Simulation summary

| compound | case | method | remark | Ir 4f7/2 BE (vs. E$_F$, one-point calibration to experiment) [eV] | XPS chemical shift of Ir 4f7/2 from the substrate component [eV] |
|---|---|---|---|---|---|
| (111) surface of iridium with 25% of its fcc hollows occupied by oxygen in a 2×2 superstructure | surface Ir atom (bonded to 9 Ir, and to Si of the adsorbate; 1.2 Å below the adsorbate-free surface's top heavy atom) beside reacted Si2Cl6 (split into Cl2Si (on Ir and O), Cl3OSi (with O from the slab, on Ir) and Cl (on Ir)), areal coverage of 0.98 per square nanometer | PBEsol ΔSCF on r²SCAN+rVV10 geometries | its lab check passed, but had no case like this; other products may be lower | 60.59 | -0.21 |